Within r2SCAN+rVV10, a full inhibitor layer of methoxytrimethylsilane (bound by SiMe3(OMe) → SiC4H11O* + ½ H2) on clean TiN(100) (1.78 nm² periodic slab, molecular surface concentration 2.2 nm⁻²) (remark: this method missed its lab check on layers' densities and losses; its electronic state is in doubt; this layer may not form) is found to have a mean per-molecule reaction energy (ΔE) of -0.96 eV and a ΔEr of re-attaching the weakest-held molecule of -1.06 eV.
Within ωB97M-V on a saddle from the learned potential OrbMol-v2, Hf(CH3O)4 + HCl → Hf(CH3O)3Cl + CH3OH (gas-phase protonolysis) (remark: not checked against measurements; DFT didn't confirm this saddle) is found to have an electronic energy change from the separated reactants to the transition structure on the singlet potential energy surface of -25.6 kJ/mol.
A surface Cu atom (bonded to 9 Cu, and to 2 Ge of the adsorbate; 0.2 Å above the adsorbate-free surface's top heavy atom) beside intact adsorbed Ge2H6 on clean Cu(111) surface (adsorption density 1.14 nm⁻²) was studied in r2SCAN on r2SCAN+rVV10 geometries (remark: partly dissociated, with a bond stretched by over 18%; at best metastable, as a reacted form is lower), where its ground-state Bader charge of Cu equals -0.04 e and its net Bader charge of the core-ionized copper atom, core-hole charge included equals 0.49 e.
Within B3LYP-D4/C-PCM, the first transition state in the aqueous cleavage of the Si-H bond of SiH(SiH3)2-H (a cluster model of silicon) by OH⁻ (2 further explicit waters, etchant at 1 mol/L, associative path; at this point: Si-O forms) is found to have a Si–H(leaving group) distance of 1.486 Å, an absolute value of the imaginary frequency of 97 cm-1, a bond-forming Si–O distance of 2.279 Å and an angle between the incoming and leaving groups at the reaction center of 78 °.